compound, system, method, remark, nuclear quadrupole interaction constant C_Q(¹¹⁵In) [MHz], EFG asymmetry parameter η
amorphous In-Zn oxide (In:Zn = 2:1), "In atom (bonded to 6 O at 2.08 to 2.37 Å), defect-free, quenched sample 7", r2SCAN, "such values missed their lab check, which had only other elements; a learned potential made the glass", -258, 0.76
amorphous In-Zn mixed oxide with a molar In-to-Zn ratio of 5:1, "In atom (neighbours O at 2.05, 2.07 and 2.18 Å; H at 1.86 and 1.88 Å; nearest metal In at 3.27 Å; 1.78 Å from the defect) at an O vacancy holding two H (charge 0; as two H on metals; the missing O was bonded to 3 In; nearest metals In at 1.8 Å, In at 2.2 Å, In at 2.3 Å, In at 3.1 Å and In at 3.3 Å)", HSE06 on r2SCAN geometries, "such values missed their lab check, which had only other elements; a learned potential made the glass; includes a lasting rearrangement of the glass", 195, 0.20